Simulation summary

211 MAX phase Nb2AlC, Pt(Al) defect, 1 of 8 replaced by DFT-r2SCAN (remark: doubtful) → substitution energy E_sub 0.22 eV
pyrite-type palladium diselenide, Mo(Pd) defect, 1 of 8 replaced by PET-OMAD-S (machine-learned potential) → substitution energy E_sub -0.25 eV
Mg3HfZr12 (P4/mmm), Ca(Mg) defect (site 1 of 2), 1 of 6 replaced by PET-MAD-S 1.6 (machine-learned potential) → substitution energy E_sub 1.21 eV
HfNb2P (Cmcm), Mo(Hf) defect, 1 of 6 replaced by MS-PBEl (remark: doubtful: it includes the strain energy of another functional's geometry) → substitution energy E_sub 1.45 eV
TaCo3 (P63/mmc), Cu substituting for Co, 1 in 18 by DFT-PBEsol → substitution energy E_sub 0.44 eV
Cu3AsS4 (I-42m), Na substituting for As, 1 in 4 by SCAN+rVV10 (remark: doubtful: it includes the strain energy of another functional's geometry) → substitution energy E_sub 0.20 eV
CdAt3 (C2), Br substituting for At (site 1 of 4), 1 in 24 by DFT-r2SCAN → substitution energy E_sub -0.41 eV
CuAl2-type Ta2Ni, In(Ni) defect, 1 of 8 replaced by DFT-HSE06 (remark: doubtful: it includes the strain energy of another functional's geometry) → substitution energy E_sub 2.07 eV
Mn2Al (I4/mmm), Re(Mn) defect, 1 of 18 replaced by DFT (LDA) (remark: doubtful: it includes the strain energy of another functional's geometry) → substitution energy E_sub 0.36 eV
MgGeAs2 (I-42d), P substituting for Ge, 1 in 8 by DFT-HSE06 (remark: doubtful: it includes the strain energy of another functional's geometry) → substitution energy E_sub 1.58 eV
Ca4InSb (P4/mmm), Cd(Sb) defect, 1 of 4 replaced by DFT-HSE06 → substitution energy E_sub 3.17 eV
ilmenite-type ZnSiO3 (R-3), Cr substituting for Si, 1 in 8 by DFT-PBEsol → substitution energy E_sub 3.07 eV
HfSe3 (hafnium triselenide) (P21/m), Nb(Se) defect (site 1 of 3), 1 of 24 replaced by rVV10 (remark: doubtful) → substitution energy E_sub -0.24 eV
ScTaN2 (P63/mmc), Sb(Sc) defect, 1 of 8 replaced by DFT-PBEsol (remark: doubtful) → substitution energy E_sub 7.85 eV
Sn2Mo2S7Te (Cm), Ta substituting for Mo, 1 in 6 by DFT-r2SCAN → substitution energy E_sub -1.27 eV
Y6MoO12 (R-3), Se(O) defect (next to 4 Y), 1 of 36 replaced by r2SCAN+D3(BJ)-ATM (remark: doubtful: it includes the strain energy of another functional's geometry) → substitution energy E_sub 5.97 eV
LaScGa6 (P4/mmm), Sn(Ga) defect (next to 8 Ga and 4 La), 1 of 24 replaced by DFT-PBEsol → substitution energy E_sub -0.02 eV
YAu2Ga2 (Cmme), Si substituting for Ga (4-fold site), 1 in 12 by SevenNet-l3i5 (machine-learned potential) → substitution energy E_sub 0.42 eV
skutterudite iridium triarsenide, Ru(Ir) defect, 1 of 8 replaced by DFT-HSE06 (remark: doubtful: it includes the strain energy of another functional's geometry) → substitution energy E_sub 1.02 eV
Ti5Ge2Si (Fmmm), As(Si) defect, 1 of 4 replaced by MACE-MPA-0 (machine-learned potential) → substitution energy E_sub -0.43 eV
BaZrO3 (BZO) (I4/mcm), Br(O) defect (6-fold site), 1 of 24 replaced by BLYP (remark: doubtful: it includes the strain energy of another functional's geometry) → substitution energy E_sub 5.88 eV
V7Al (R-3m), Si(Al) defect, 1 of 4 replaced by DFT-HSE06 (remark: doubtful: it includes the strain energy of another functional's geometry) → substitution energy E_sub -0.97 eV
PdCu3N (copper palladium nitride) (Pm-3m), Pt(Pd) defect, 1 of 8 replaced by PET-MAD-S 1.6 (machine-learned potential) → substitution energy E_sub 0.29 eV
Mg3Cd2Zn3O8 (Cm), S(O) defect (site 4 of 8), 1 of 16 replaced by DFT-PBEsol → substitution energy E_sub 3.24 eV
Mo3VS6Se2 (P-6m2), Sb(S) defect (site 2 of 3), 1 of 18 replaced by r2SCAN+rVV10 (remark: doubtful) → substitution energy E_sub 2.62 eV
Y4C5 (Pbam), Ge substituting for C (site 3 of 3), 1 in 20 by PET-OMAD-S (machine-learned potential) → substitution energy E_sub 1.97 eV
V3Ni (Pm-3n), Nb substituting for V, 1 in 24 by PET-MAD-S 1.6 (machine-learned potential) → substitution energy E_sub 0.45 eV
BaAg3Sn (I4mm), Zn substituting for Ag (5-fold site), 1 in 15 by DFT-r2SCAN → substitution energy E_sub -0.25 eV
InGa4As2Sb3 (I-4m2), Te substituting for Sb (next to 4 Ga), 1 in 15 by vdW-DF3-opt1 (remark: doubtful: it includes the strain energy of another functional's geometry) → substitution energy E_sub -0.20 eV
SrBi2O4 (C2/m), Na(Sr) defect, 1 of 4 replaced by rVV10 → substitution energy E_sub 4.75 eV
HfGeO4 (hafnium germanate) (P-421m), Sb(Ge) defect, 1 of 4 replaced by DFT-HSE06 → substitution energy E_sub 2.29 eV
breyite (monocalcium silicate) (P-1), Bi(Ca) defect (site 1 of 3), 1 of 6 replaced by DFT-HSE06 → substitution energy E_sub 6.80 eV